Calculated properties

CaLa2Ir (R3m), Sr_{La} (site 1 of 2), on 1 of 14 sublattice sites; LAK (remark: doubtful: it includes the strain energy of another functional's geometry); substitution energy: 0.59 eV
InSn3Te4 (P4/mmm), Ge_{Sn} (site 1 of 2), on 1 of 12 sublattice sites; HSE06; substitution energy: 0.57 eV
Ti6NbBi (Amm2), Ag_{Bi}, on 1 of 4 sublattice sites; r2SCAN; substitution energy: 1.01 eV
La3SnO2 (I4/mmm), P_{O}, on 1 of 10 sublattice sites; MACE-MPA-0 (machine-learned potential); substitution energy: 4.56 eV
YAg8Al4 (C2/m), Cu substituting for Ag (12-fold site), 1 in 16; HSE06; substitution energy: -0.06 eV
MoAl5 (P6_322), Ti_{Al} (site 3 of 3), on 1 of 30 sublattice sites; GAM; substitution energy: 0.00 eV
KCu4S3 (P4/mmm), Y substituting for K, 1 in 4; r2SCAN; substitution energy: -1.11 eV
Ba3CaRu2O9 (P6_3/mmc), Cl_{O} (next to 1 Ru), on 1 of 18 sublattice sites; WC (remark: not the ground state; doubtful: it includes the strain energy of another functional's geometry); substitution energy: 1.23 eV
In5AlP2As4 (P3m1), Te substituting for P (next to 3 Al and 1 In), 1 in 8; PBEsol (remark: doubtful); substitution energy: 0.23 eV
Ag2CuSbS4 (I-42m), As substituting for S, 1 in 16; r2SCAN; substitution energy: 1.09 eV
SiC2N4 (Pn-3m), Pt_{Si}, on 1 of 8 sublattice sites; SevenNet-0 (machine-learned potential); substitution energy: 6.49 eV
CaPd2NiGa4 (R-3m), Cu_{Pd}, on 1 of 8 sublattice sites; HSE06 (remark: doubtful); substitution energy: 1.21 eV